- face-centered cubic Au, substitutional tin atom: GGA-PBEsol (remark: this method missed its lab check) relaxation volume 5.2 Å³, slope of the formation energy with tensile biaxial strain in the (111) plane -36 meV/%, slope of the formation energy with tensile strain under uniaxial stress along [100] -4 meV/%
- decomposition of surface-bound AlHBr2 to surface-bound AlHBr and bromine adatom on Mo(110): harmonic transition-state theory on r2SCAN+rVV10//rev-vdW-DF2 (remark: the same calculation in rev-vdW-DF2 missed its lab check on barriers; a bond is so stretched that an adsorbate may be little more than its pieces; the saddle is mainly another motion than the bond's breaking) log10 of the backward rate constant in s⁻¹ (300 °C, per site at unit coverages) 6.5
- abstraction NbBr5(g) + SiH3(g) → NbBr4(g) + SiH3Br(g): collision theory for hard spheres 5 Å across (remark: not checked against measurements; no saddle was found, and the real rate may be far lower) log10 of an upper bound on the rate constant in cm³ molecule⁻¹ s⁻¹ (100 °C, high-pressure limit) -9.4, log10 of an upper bound on the rate constant in cm³ molecule⁻¹ s⁻¹ (200 °C, high-pressure limit) -9.3, log10 of an upper bound on the rate constant in cm³ molecule⁻¹ s⁻¹ (300 °C, high-pressure limit) -9.3, log10 of an upper bound on the rate constant in cm³ molecule⁻¹ s⁻¹ (400 °C, high-pressure limit) -9.3
- dissociation of gas-phase GeH2(OH)⁺ into GeH(OH)⁺ and H: ωB97M-V//ωB97X-D3(BJ) (remark: not checked against measurements) dissociation energy at 0 K 3.27 eV
- decomposition of surface-bound CH3C(O)2CHC(CH3)O to surface-bound CH3C(O)2CHC(CH2)O and hydrogen adatom on Ru(10-15): r2SCAN+rVV10//rev-vdW-DF2 (remark: the same calculation in rev-vdW-DF2 missed its lab check) activation barrier from the adsorbed reactant 0.17 eV
- the gas-phase ion-pair formation e⁻ + HNCO → NCO⁻ + H⁺ + e⁻, parent molecule: isocyanic acid: PBE0-D3(BJ)//ωB97X-D3(BJ) (remark: not checked against measurements) thermochemical threshold energy at 0 K 14.88 eV
- added sodium atom in amorphous SiO2 of normal density made by bond switching, +1 charge state, average over supercells: r2SCAN meta-GGA (remark: the glass is a bond-switching model) Bader charge of Na (at the transition state of migration) 0.94 e, net spin moment (at the transition state of migration) 0 μB, distance from Na to its nearest atom (at the transition state of migration) 2.49 Å, strain energy of the glass (at the transition state of migration) 0.35 eV
- GaN, layered hexagonal, buckling suppressed by constraint, cation-site dopants Zn (25%) and Nb (12.5%), fully relaxed, single Ga30Zn12Nb6N48 SQS: r2SCAN+rVV10 (remark: not checked against measurements) lattice constant a 3.355 Å, lattice constant c 4.704 Å